DFT results

La2Au4Ga3Al [C222], Zn substituting for Au (site 2 of 3), 1 in 12 / r²SCAN / DOS within ~0.4 eV of E_F: 0.457 states/eV per atom
ordered WVS3.5Se0.5 [P1, triclinic], Sb_V (site 1 of 2), 1 in every 4 substituted / HSE06+D3(BJ) / DOS within ~0.4 eV of E_F: 0.039 states/eV per atom / spin polarisation in the vicinity of the Fermi level: -33.99 % / net spin magnetisation per cell: 3.959 μB / maximum spin magnetic moment on a single atom: 1.298 μB
CsCl-type AlPd, Li_Al, 1 in every 16 substituted / r2SCAN+rVV10 / DOS within ~0.4 eV of E_F: 0.307 states/eV per atom
Co3SiU2 [P63/mmc, hexagonal] / LDA / DOS within ~0.4 eV of E_F: 1.592 states/eV per atom / maximum spin magnetic moment on a single atom: 0.000 μB